Simulation summary

formula, space group, method, result
tetragonal Mn3PtBe, I4mm, r²SCAN, atomic volume 13.4 Å³ per atom
monoclinic SnReCl8, P2, r2SCAN+rVV10, enthalpy of formation -1.04 eV atom⁻¹
orthorhombic NaCrTiO4, Pnma, r2SCAN+U, enthalpy of formation -2.73 eV atom⁻¹
cubic La2FeGa6, Fm-3m, r²SCAN, net magnetization 0.28 μB/atom